DFT results

Calculations on TaNb2MoAs4 (No. 25) with LDA (remark: doubtful: it includes the strain energy of another functional's geometry) yield a heat of formation of -0.55 eV/atom. With revM06, we obtain for ordered ZnAs0.75P1.25 (No. 1) (in the Cd4As3P5 lattice) a theoretical band gap of 3.30 eV. With LDA, we obtain for ordered GaSe0.5S0.5 (No. 187) a theoretical band gap of 1.05 eV. Calculations on CaMgMo2N6 (P1) (+2% biaxial strain in the (010) plane, other dimensions held) with GGA-PBEsol (remark: doubtful: it relaxed to a cell whose proportions differ from the given one's by over 8%) yield an electron band mass of 0.81 mₑ. Calculations on NdCu2BiO2Se2 (No. 99) with MACE-MPA-0 (machine-learned potential) yield a heat of formation of -1.36 eV/atom. Calculations on PbZrPI (No. 160) with HSE (remark: doubtful: it includes the strain energy of another functional's geometry) yield a heat of formation of -0.56 eV/atom. Calculations on BaTiPb2O6 (No. 216) with r²SCAN yield a volume per atom of 13.9 A^3/atom. With r²SCAN, we obtain for Ni3AuCu2Sn2 (Amm2) (+3% uniaxial strain along [001], other dimensions held) an average distance from each atom to its closest neighbor of 2.602 angstrom, a minimum first-shell distance around Cu of 2.502 angstrom and a longest Cu bond length in the first coordination shell of 3.128 angstrom. With GGA-PBEsol, we obtain for Cs2Cu2Cd2Se3S (No. 8) (uniaxial strain ∥ [100]: +1.5%) an energy relative to the unstrained structure of 0.430 meV atom⁻¹ and a σ_uniaxial (tensile > 0) of 0.329 GPa. With MS2, we obtain for NbW2Pt2Al4 (No. 21) (at 4 gigapascals) (remark: doubtful: the average over energy may be far from the value at the Fermi level itself, and can even change the other way) a mean density of states in a window of roughly ±0.2 eV centred on EF of 0.673 states/eV per atom. With r²SCAN, we obtain for Na4Ag2I5Cl (No. 12) a hole effective mass mh* harmonically averaged over directions of 0.720 mₑ. Calculations on ThNF (R-3m) with SevenNet-0 (machine-learned potential) yield a volume per atom of 15.8 A^3/atom. With GGA-PBEsol, we obtain for Co2Pt (P-3m1) (-1% biaxial strain in the (0001) plane) (remark: doubtful) a spin-orbit-induced magnetic anisotropy energy (positive for an easy axis) of 0.220 meV atom⁻¹, a magnetocrystalline anisotropy energy density (positive for an easy axis) of 2.902 MJ/m³ and an energy relative to the unstrained structure of 4.158 meV atom⁻¹. Calculations on Hg2Cd5S7 (No. 119) with GGA-PBEsol yield a volume per atom of 24.9 A^3/atom. Calculations on LaFeSi3 (No. 107) (uniaxial strain ∥ [110]: -1.5%) with GGA-PBEsol yield a mean density of states in a window of roughly ±0.2 eV centred on EF of 0.446 states/eV per atom, an energy relative to the unstrained structure of 2.223 meV atom⁻¹ and a σ_uniaxial (tensile > 0) of -2.909 GPa. Calculations on Mn2PtNiN (No. 123) (at 10 gigapascals) with r²SCAN yield a lattice parameter a of 3.917 angstrom, a lattice constant c of 3.725 angstrom, a density of 10.97 g/cc, an average distance from each atom to its closest neighbor of 2.069 angstrom and a mean distance between the manganese site and the 2 closest atoms of 1.958 angstrom. With HSE, we obtain for GdNbO4 (C2/c) a hole effective mass mh* harmonically averaged over directions of 1.570 mₑ and a highest spin moment of any atom of 6.940 Bohr magnetons. With RS-DDH, we obtain for Sc2VAsO8 (No. 38) a theoretical minimum direct band gap of 5.696 eV and a median photon energy hν for optical transitions of 10.24 eV. Calculations on TaTiCo3Cu (No. 160) with PET-OMat-S (machine-learned potential) yield a volume per atom of 12.7 A^3/atom. With MS2, we obtain for Sr2HfH8 (No. 12) (remark: doubtful: it includes the strain energy of another functional's geometry) a heat of formation of -0.30 eV/atom. With MS1, we obtain for Fe3Cu2Co2 (C2/m) (on the lattice of Ru3Cu2Co2) a mean density of states in a window of roughly ±0.2 eV centred on EF of 0.682 states/eV per atom, a degree of spin polarisation around EF of -58.00 % and a highest spin moment of any atom of 2.827 Bohr magnetons. Calculations on LuTaS4 (No. 13) with rSCAN yield a hole effective mass mh* harmonically averaged over directions of 0.478 mₑ. Calculations on Sr3As2O8 (No. 166) (in the Sr3Nb2O8 lattice) with GGA-PBEsol yield a hole effective mass mh* harmonically averaged over directions of 2.333 mₑ. With GGA-PBEsol, we obtain for AuNiS2 (No. 15) a mean density of states in a window of roughly ±0.2 eV centred on EF of 0.475 states/eV per atom. Calculations on Co2NiSi2 (R3m) with HSE yield a mean density of states in a window of roughly ±0.2 eV centred on EF of 0.338 states/eV per atom. Calculations on Sc4BiTe3 (No. 47) with GGA-PBEsol yield a mean density of states in a window of roughly ±0.2 eV centred on EF of 0.650 states/eV per atom. Calculations on HCl (Fm-3m) (at 1.5 GPa) with r²SCAN+rVV10 yield a mean density of states in a window of roughly ±0.2 eV centred on EF of 0.285 states/eV per atom and an average vF of 3.053 10⁵ m/s. With GGA-PBEsol, we obtain for Ba6SiGeO2 (No. 121) a volume per atom of 29.6 A^3/atom. Calculations on MnAgIn2Te4 (No. 121) (+1.5% biaxial strain parallel to (001)) with HSEsol yield a theoretical band gap of 0.00 eV. With LDA, we obtain for Pb3Hg2S4Te (No. 160) a mean density of states in a window of roughly ±0.2 eV centred on EF of 0.117 states/eV per atom. With LDA, we obtain for VFeIrNi (No. 47) (remark: doubtful) a theoretical band gap of 0.00 eV. Calculations on CsTl2OCl (No. 127) with PBEsol+D3 yield a mean density of states in a window of roughly ±0.4 eV centred on EF of 0.122 states/eV per atom.